compound; case; method; remark; mixing enthalpy ΔH_mix with respect to GeSe and PbSe in the same 2D structure [meV/atom]
Pb5Ge3Se8; two-dimensional structure; r²SCAN; doubtful: it includes the strain energy of another functional's geometry; 22.68